DFT results

PET-OMat-S (machine-learned potential) predicts that niobium trialuminide (space group P4/mmm) has an E_f of -0.14 eV atom⁻¹. Experiment gives NbAl3 (I4/mmm) a formation enthalpy of -28.4 kcal/mol (298 K).

PBEsol gives Hf3TiN3 (space group R3m) an E_f of -1.59 eV atom⁻¹.